sp²-bonded amorphous BN, one Xe atom, transition state at the bottleneck of one cell, ring of 8 B and 8 N atoms, centered 2.44 Å from the nearest atom of the unperturbed glass, shortest Xe–B distance 2.63 Å by r²SCAN+rVV10 (remark: the glass is a bond-switching model) => net charge on the Xe atom by Bader partitioning 0.07 e, maximum displacement magnitude among the glass matrix atoms 0.30 Å, glass strain energy 0.79 eV
amorphous SiO2 (low density), one Xe atom, at the transition state in the bottleneck of one simulation cell, within a ring of 8 Si and 8 O, centered 2.7 Å from the nearest atom of the unperturbed glass, shortest contact Xe···O 3.03 Å by r²SCAN+rVV10 (remark: the glass is a bond-switching model) => net charge on the Xe atom by Bader partitioning 0.04 e, maximum displacement magnitude among the glass matrix atoms 0.33 Å, glass strain energy 0.23 eV